compound; case; method; remark; average magnitude of the ⁷¹Ga quadrupole coupling constant C_Q over all Ga atoms [MHz]; average magnitude of C_Q(⁷¹Ga) for the 10 Ga atoms bonded to 4 O [MHz]; average magnitude of C_Q(⁷¹Ga) for the 12 Ga atoms bonded to 5 O [MHz]
amorphous InGaZnO4; 24 Ga atoms, non-defective cell, melt-quench realization 6; DFT-r2SCAN; "such values missed their lab check; a learned potential made the glass"; 15.0; 14.0; 16.3